BEEF-vdW run on Sc2ZrIn (I4/mmm), (100) surface, 13.1 Å film finished: surface energy = 1.40 J/m2
r²SCAN+SOC run on (010)-oriented BaCu2P4 surface (No. 70), 5.0 Å film (remark: doubtful: it includes the strain energy of another functional's geometry) finished: surface energy = 0.71 J/m2
HISS+SOC run on PtCu2Al2 (P3m1), (11-20) surface, 8.1 Å film (remark: doubtful: it includes the strain energy of another functional's geometry) finished: surface energy = 1.49 J/m2
GGA-PBEsol run on (010)-oriented FeAsTe surface (No. 14), 6.0 Å film finished: surface energy = 1.20 J/m2